First-principles data

## CdZnCl₄, isolated sheet
PBE results
E_vac − E_CBM: 3.84 eV

## LiNb2O5 in Cmmm
PBEsol results
electronic DOS in a window of about ±0.2 eV centered on the Fermi energy: 0.198 states/eV per atom
G_Hill: 78.36 GPa
Hill-averaged Young's modulus: 206.8 GPa
Voigt-Reuss-Hill Poisson ratio ν_VRH: 0.319
polycrystalline longitudinal sound velocity: 7.919 km s⁻¹
transverse sound velocity vt of the polycrystalline aggregate: 4.079 km s⁻¹

## GeSiO₄ in C2, monoclinic, biaxial ε∥ = -3%, (001) plane
LDA results
strain-induced change in total energy: 6.172 meV/atom
average of the two in-plane principal stresses (tension taken as positive): -2.448 GPa

## Ti2PdZn in P4/mmm
SCAN results
electronic DOS in a window of about ±0.2 eV centered on the Fermi energy: 0.940 states/eV per atom
Fermi velocity averaged over the Fermi surface: 2.893 10⁵ m/s